[r2SCAN+rVV10] wurtzite-structure GaN containing 4.17 at.% lithium and 4.17 at.% niobium relative to total cations, zero pressure, one Ga44Li2Nb2N48 SQS: V per cation = 22.86 Å³, c-to-a ratio = 1.622, average internal parameter u = 0.3777
[r2SCAN+rVV10] Hf0.5Zr0.5O2 (polar orthorhombic, Pca2_1) co-doped with Al on 6.25% and Y on 6.25% of cation sites, with charge-compensating vacancies on 3.12% of the O sublattice, zero pressure, one Hf14Zr14Al2Y2O62 SQS: V per cation = 33.44 Å³, average anion off-centering along the polar direction, relative to the fluorite sites = 0.236 Å
[r2SCAN+rVV10] cubic rocksalt (B1) Al0.67Sc0.33N with 2.08% lanthanum substitution on the cation sublattice, zero pressure, one Al31Sc16LaN48 SQS: V per cation = 19.22 Å³
[r2SCAN+rVV10] polar o-Hf0.5Zr0.5O2 with 6.25% of the cations replaced by Te, no applied stress, one quasirandom Hf15Zr15Te2O64 supercell, single-domain homogeneous reversal, Pbcm-mediated, O crossing from one side of the cation planes to the other: saddle-point volume per cation site = 33.22 Å³, theoretical band-gap energy (at the transition state) = 3.72 eV
[r2SCAN+rVV10] polar orthorhombic (Pca21) ZrO2 with Ge on 6.25% of the cation sites, with the dopants filling adjacent cation planes in turn, normal to the polar phase's c axis, stress-free, Zr30Ge2O64 cell, uniform polarization reversal with oxygen crossing the cation planes, through Pbcm: saddle-point volume per cation site = 32.68 Å³, theoretical band-gap energy (at the transition state) = 3.84 eV
[r2SCAN+rVV10] Hf0.5Zr0.5O2 (polar orthorhombic Pca2₁) doped with Co on 9.38% of the cation sublattice and charge-balanced by vacancies on 4.69% of O sites, zero pressure, one Zr15Hf14Co3O61 SQS: V per cation = 33.22 Å³, average anion off-centering along the polar direction, relative to the fluorite sites = 0.229 Å, net spin magnetization per simulation cell (FM initial moments) = 9 μ_B
[r2SCAN+rVV10] Hf0.5Zr0.5O2 (polar orthorhombic Pca2₁) doped with Y on 6.25% of the cation sublattice and charge-balanced by vacancies on 1.56% of O sites, (001) film, 0% biaxial strain, Hf15Zr15Y2O63 SQS cell, homogeneous polarization switching with polar and spacer layers interchanged: saddle-point volume per cation site = 33.89 Å³, theoretical band-gap energy (at the transition state) = 4.13 eV
[r2SCAN+rVV10] ZrO2 (polar orthorhombic Pca2₁) doped with Ba on 3.12% of the cation sublattice and charge-balanced by vacancies on 1.56% of O sites, εxx = εyy = +3% referred to the polar phase's (001) plane, this phase's own lowest-energy orientation, one SQS realization, Zr31BaO63: V per cation = 35.38 Å³, average biaxial film stress σf (compressive negative) = 7.5 GPa
[r2SCAN+rVV10] polar orthorhombic (Pca21) HfO2 with La on 6.25% of the cation sites and Mo on 3.12% of the cation sites, stress-free, one quasi-random Hf29La2MoO64 cell, uniform polarization reversal with the polar and spacer layers swapping roles (remark: another path to the same state is lower): saddle-point volume per cation site = 35.81 Å³, theoretical band-gap energy (at the transition state) = 2.63 eV
[r2SCAN+rVV10] HfO2 (polar orthorhombic Pca2₁) doped with Fe on 6.25% of the cation sublattice and charge-balanced by vacancies on 1.56% of O sites, no applied stress, one quasirandom Hf30Fe2O63 supercell, single-domain homogeneous reversal by way of the T phase (P4_2/nmc) (remark: the tetragonal structure is distorted): saddle-point volume per cation site = 33.05 Å³, theoretical band-gap energy (at the transition state) = 1.99 eV
[r2SCAN+rVV10] polar orthorhombic (Pca21) Hf0.5Zr0.5O2 with Ca on 9.38% of the cation sites and compensating vacancies on 4.69% of the O sites, stress-free, one quasi-random Zr15Hf14Ca3O61 cell (remark: a more distorted form of the stress-free polar phase is lower): V per cation = 34.09 Å³, average anion off-centering along the polar direction, relative to the fluorite sites = 0.215 Å
[r2SCAN+rVV10] ZrO2 (polar orthorhombic Pca2₁) doped with Sc on 6.25% of the cation sublattice and charge-balanced by vacancies on 1.56% of O sites, σ = 0, Zr30Sc2O63 SQS (one configuration), lowest path found for P reversal of 32 f.u., no constraint on the path: saddle-point volume per cation site = 33.83 Å³, theoretical band-gap energy (at the transition state) = 4.29 eV
[r2SCAN+rVV10] Hf0.5Zr0.5O2 (polar orthorhombic Pca2₁) doped with Lu on 12.5% of the cation sublattice and charge-balanced by vacancies on 3.12% of O sites, no applied stress, one quasirandom Hf14Zr14Lu4O62 supercell, single-domain homogeneous reversal, Pbcm-mediated, O crossing from one side of the cation planes to the other: saddle-point volume per cation site = 33.51 Å³, theoretical band-gap energy (at the transition state) = 3.71 eV
[r2SCAN+rVV10] zinc blende AlN co-doped with 8.33% Ca and 8.33% Hf on the cation sites, zero pressure, one Al40Ca4Hf4N48 SQS: V per cation = 22.48 Å³
[r2SCAN+rVV10] wurtzite-structure GaN containing 8.33 at.% calcium and 8.33 at.% silicon relative to total cations, stress-free, single Ga40Ca4Si4N48 special quasirandom structure, collective polarization reversal through the hexagonal-BN-like intermediate: saddle-point volume per cation site = 22.36 Å³, ratio of lattice constants c/a at the transition state = 1.361, theoretical band-gap energy (at the transition state) = 1.85 eV
[r2SCAN+rVV10] HfO2 + 3.12 at.% Sr (cation basis), orthorhombic Pbca, antipolar, with 1.56% of O sites empty to balance the dopant charge, εxx = εyy = -2% referred to the polar phase's (001) plane, this phase's own lowest-energy orientation, one SQS realization, Hf31SrO63: V per cation = 33.18 Å³, average biaxial film stress σf (compressive negative) = -0.2 GPa